Simulation summary

Q: What does PBEsol give for MgAu5Al (P4/mmm, #123)?
A: The density of states within about 0.2 eV of the Fermi energy is 0.296 states/eV per atom, the Hill-averaged shear modulus G_H is 30.79 GPa, the Hill Young's modulus E_H is 85.57 GPa, the elastic constant C11 is 164.9 GPa, the elastic constant C12 is 100.4 GPa and the elastic constant C13 is 118.7 GPa.